First-principles data

According to r²SCAN0, Sr6ScAl(BO3)6 [R-3] has a magnetic moment per atom of 0.00 μ_B/atom.